HfNi4As2 (P42/mnm), (111) surface, no spin | r2SCAN meta-GGA | γ_surf: 1.6 J/m2